Simulation summary

crystal  space group  functional  average distance between B and its 2 nearest neighbours [Å]
TaNb$_3$B$_4$  Cm  DFT-r2SCAN  1.886